When the (01-12) surface plane of Re2MgBa3O9 in #164 is calculated with r²SCAN (remark: may be polar), the specific surface energy is 1.1 J m-2.
We ran r²SCAN on the (101) surface plane of Bi2Tl3Rb3 in #63 and found that its specific surface energy is 0.2 J m-2.
When the (10-11) surface plane of TiPdF6 in #148 is calculated with r²SCAN, the specific surface energy is 0.5 J m-2.
When the (210) surface plane of B2 MgY in #221 is calculated with r²SCAN, the specific surface energy is 1.1 J m-2.
We ran r²SCAN on the (310) surface plane of Cr3Si-type Nb3Si and found that its specific surface energy is 2.3 J m-2.
When the (211) surface of Ag3Bi4O12 in Im-3 is calculated with r2SCAN+rVV10, the specific surface energy is 1.0 J m-2.
We ran r2SCAN+rVV10 on the (010) surface of PbNd2Si2Se8 in C2/c and found that its specific surface energy is 0.4 J m-2.
When the (110) surface of TiPtZn2 in F-43m is calculated with r²SCAN, the specific surface energy is 1.7 J m-2.
We ran r2SCAN+rVV10 on the (2-10) surface plane of SnGa5Sb3Te in #1 and found that its specific surface energy is 0.7 J m-2.
When the (20-1) surface plane of As2OSe2 in #2 is calculated with r2SCAN+rVV10 (remark: may be polar), the specific surface energy is 0.3 J m-2.
We ran r2SCAN+rVV10 on the (010) surface plane of ZrGeTe4 in #36 and found that its specific surface energy is 0.2 J m-2.
When the (201) surface of TaMo2B2 in P4/mbm is calculated with r²SCAN, the specific surface energy is 2.7 J m-2.